Calculated properties

Crystal & Symmetry & Case & Theory & Remark & Result \\
\hline
wurtzite BeO & - & point defect Se$_\text{O}$ & HSE06 hybrid DFT & an unsure finite-size correction; the carriers may be the host's own; a charge may not be stable; the host's gap may be too narrow & (6+/4+) transition level above the valence band 0.32 eV; (6+/4+) transition level below the conduction band 9.24 eV \\
bare amorphous Al2O3 & - & Si atom (bonded to N and 3 C) of intact adsorbed SiMe3(NMe2), coverage 0.90 per nm² & PBEsol ΔSCF on r2SCAN+rVV10 geometries & not checked against measurements; one small patch, and a learned potential made the glass; at best metastable, as a reacted form is lower & E$_{B}$(Si 2p3/2) − E$_{B}$(Si 2p3/2, Si bonded to N and 3 C in SiMe3(NMe2) gas) 0.99 eV \\
(2×1)-reconstructed Si(100) surface with each dimer atom capped by a single H & - & etch step (*Si)2(*SiH)Si(OCH3) + HCl(g) → (*Si)2SiCl(OCH3) + *SiH2 (HCl breaking the Si-Si dimer bond), 1.18 nm² supercell & HSE06-D3(BJ)//r2SCAN+rVV10 with a ωB97M-V cluster correction & not checked against measurements & adsorption energy ΔE$_{ads}$ of the unreacted species (more negative = more strongly bound) -0.32 eV; ΔE (separated reactants → product) -1.12 eV \\
InP & - & V$_\text{In}$–Se$_\text{P}$ pair, most stable geometry for each charge state & DD-r2SCAN & - & relaxation volume (charge state -1, electron reservoir at the VBM) -10.5 Å3; relaxation volume at charge -1, Fermi level at the bottom of the conduction band -24.5 Å3; lower bound over defect orientations of the formation energy change per unit tensile biaxial strain in the (001) plane, charge -1, Fermi level at VBM 31 meV/%; max. slope of formation energy vs. (001) biaxial tensile strain across orientational variants of the defect, q = -1, E$_{F}$ = VBM 48 meV/%; strain derivative of the defect formation energy for uniaxial stress along [110] (tensile strain positive), charge state -1, E$_{F}$ at the VBM, minimum over defect orientations 6 meV/%; strain coefficient of the formation energy (tension positive) for uniaxial loading along [110] with free lateral relaxation, most positive over orientations, charge -1, Fermi level at E$_{V}$ 38 meV/% \\
CdSe & P6$_{3}$mc & O on Se's site at the I2 stacking fault on (0001), net charge 0, measured from its energy on the bulk site & r2SCAN (VASP) & not checked against measurements & relative energy of the site in a cubic-stacked layer 0.4 Å from the fault centre towards the anion-terminated face 0.022 eV; relative energy of the site with local cubic stacking 3.1 Å from the fault midplane on the cation-face side 0.022 eV; relative energy of the site in a hexagonally stacked layer 4.0 Å from the fault centre towards the anion-terminated face -0.002 eV; relative energy of the site in a hexagonally stacked layer 11.1 Å from the fault centre towards the anion-terminated face 0.000 eV \\
1L In$_{2}$Se$_{2}$Te (α-In$_{2}$Se$_{3}$ prototype, bottom→top Se-In-Se-In-Te) & - & relaxed from a polar starting structure with the fourfold-coordinated metal at the bottom and the sixfold-coordinated one on top & r2SCAN+rVV10 & not checked against measurements; rough, as the gap is nearly or fully closed; another form is lower than the polar one & shortest In–Se bond length for 4-coordinate In 2.52 Å; largest In-Se separation within the 4-atom coordination shell of In 2.67 Å; In-Te distance for In with 6 neighbors 2.84 Å; In-Se distance for In with 6 neighbors 2.90 Å \\
HfZrO$_{4}$ & Pc & Ti$_\text{Hf}$–Al$_\text{Zr}$ pair, atomically ordered alloy, global-minimum geometry for each charge state q & DD-r2SCAN & the pair may not be bound; not checked against measurements & (2-/3-) triple acceptor level above the valence band 5.55 eV; pressure coefficient of the (-2/-3) transition level relative to the valence band maximum 24 meV/GPa; pressure coefficient of E$_{C}$ − ε(-2/-3) -11 meV/GPa \\
α-cristobalite SiO$_{2}$(101) surface with 2.4 trimethylsiloxy groups/nm² and 2.4 OH/nm² & - & etch step (*O)Si(CH3)3 + HF(g) + MeOH(g) → (*O)SiF(CH3)2 + CH3OH(g) + CH4(g) (HF replacing CH3, with MeOH as the proton's relay), surface unit cell of 1.63 nm² & r2SCAN+rVV10 & - & difference in zero-point energy between the transition state and the adsorbed state (TS minus adsorbed) -0.08 eV; zero-point vibrational energy correction to the TS energy, with separated reactants as the zero of energy 0.01 eV; zero-point correction to the joint adsorption energy of both molecules before they react 0.09 eV; ZPVE correction to ΔE$_{rxn}$ (separated products relative to separated reactants) 0.03 eV \\
a (001) superlattice of rock-salt MgO and ZnO & - & 2 and 2 cation planes in turn, stress-free, space group P4/nmm, pseudocubic axes a ≤ b & GGA-PBEsol & the same calculation in r2SCAN+rVV10 missed its lab check & ω$_{soft}$ (E ∥ a) 291 cm^-1; frequency of the b-polarised soft phonon 291 cm^-1; soft-mode wavenumber along c 231 cm^-1; relative contribution of the soft mode to the lattice dielectric constant along a 0.76; proportion of the ionic dielectric response along b arising from the soft phonon 0.76; soft-mode fraction of the ionic dielectric constant along c 0.40 \\
fourth transition state in the aqueous cleavage of the Ti-N bond of Ti(NH2)3-NHTi(NH2)3 (a cluster model of a nitrogen-rich nitride of Ti) by H2O2 (keeping its O-O bond) & - & 3 further explicit waters, etchant at 1 mol/L, a path on which the metal first binds the new group; at this point: Ti-N breaks & B3LYP-D4/C-PCM & - & Ti-N bond distance (bond to the leaving group) 3.451 Å; imaginary frequency (absolute value) 34 cm^-1 \\
a bilayer of HfSSe (S-Hf-Se from the bottom) on SnS2 midway between AbC AbC and AbC BcA stacking & - & sites lettered from the bottom, anions in capitals, strained to a common lattice & optB86b-vdW & not checked against measurements; sensitive to the choice of valence shells & energy difference ΔE from the AbC AbC configuration 22.60 meV per unit cell; perpendicular distance between facing atomic planes of neighbouring layers 3.101 Å \\
amorphous Zr2Al2O7 & - & one Ar atom, at one cell's lowest site, centred 1.25 Å from the nearest atom of the undisturbed glass, closest contact Ar to Al 2.37 Å, at rest & r2SCAN+rVV10 & a learned potential made the glass; bonds of the glass change & Bader charge on Ar -0.09 e; displacement of the most displaced atom of the amorphous host 1.47 Å; glass strain energy 1.00 eV; residual E$_{strain}$ (gas removed) 0.66 eV \\